1. Ta₄NbBi (space group Amm2): DFT-HSE06 calculated band gap 0.00 eV